Task: estimate the DFT (r2SCAN) result for Sr$_2$Al$_6$O$_{11}$ (Pnnm).
Answer: net magnetic moment 0.00 μB/atom